Crystal  Space group  System  lab value  Method  Remark  Ionization energy [eV]
GaAl$_{3}$PSb$_{3}$  Cm  (010) slab, 6.3 Å film  -  HSE  doubtful: the step to a band edge, which was taken from another method's bands, may not hold here  5.37
SrAgAs  P6$_{3}$/mmc  (11$\bar{2}$0) slab, 8.9 Å film  -  r²SCAN  -  3.70
Sc$_{2}$AlIn$_{3}$N$_{6}$  C2/m  (010) slab, 14.3 Å film  -  GGA-PBE  -  3.72
A-type La$_{2}$O$_{3}$  -  (001) slab, 12.1 Å film  -  GGA-PBEsol  -  5.56
BiSbSeTe2  -  sheet  -  GGA-PBE  doubtful  5.09
LaYO$_{3}$  P$\bar{3}$m1  (11$\bar{2}$0) slab, 7.5 Å film  -  LDA  -  4.40
AlBN2  P3m1  (11-20) surface, 7.1 Å film  -  HSE  -  5.63
wurtzite ZnSe  P6$_{3}$mc  (10$\bar{1}$0) slab, 10.3 Å film  ZnSe (phase not stated): ionisation energy 6.82 eV (photothreshold)  HSE06@PBE  -  6.31
ordered ZnS$_{0.5}$Se$_{0.5}$  Pmc2$_{1}$  (010) slab, 20.5 Å film  -  GGA-PBEsol  -  5.78
BaS  P6$_{3}$/mmc  (11$\bar{2}$0) slab, 4.4 Å film  BaS (cubic, Fm-3m): ionisation energy 4.9 eV (298 K, photoelectric threshold)  HSE06@PBE  -  5.32
thortveitite (Sc2Si2O7)  C2/m  (110) surface, 15.2 Å film  -  GGA-PBEsol  -  7.22
CrF$_{3}$  R$\bar{3}$c  (10$\bar{1}$0) slab, 7.1 Å film  -  AM05  -  6.14
Cd$_{2}$ZnS$_{3}$  C2  (100) slab, 12.0 Å film  -  revPBE  -  5.98
BiSeCl  Pnma  (001) slab, 7.5 Å film  -  GGA-PBEsol  -  5.97
GaBN$_{2}$  P3m1  (11$\bar{2}$0) slab, 8.6 Å film  -  HSE06@PBE  -  5.99
chalcopyrite-type ZnSiP$_{2}$  -  (110) slab, 3.8 Å film  -  r²SCAN  -  6.05
rhombohedral CrBr$_{3}$  -  2D sheet, 1 layer  -  rev-vdW-DF2  -  6.38
MgZnSSe  P3m1  (11$\bar{2}$0) slab, 8.1 Å film  -  SCAN  -  6.40
WSTe  -  sheet  -  r²SCAN  doubtful  5.88
CdZn2Se3  P3m1  (11-20) surface, 8.3 Å film  -  GGA-PBE  -  5.74
beta-PbO  Pbcm  sheet, 2 layers  -  r²SCAN  -  4.92
ordered Ge$_{0.5}$Si$_{0.5}$O$_{2}$  Pmn2$_{1}$  (100) slab, 5.5 Å film  -  PBE0@PBE  -  9.80
ZnGeCl$_{6}$  -  2D sheet  -  GGA-PBEsol  -  7.75
Sc$_{6}$Se$_{3}$Te$_{4}$S$_{2}$  -  2D sheet  -  GGA-PBE  doubtful  5.76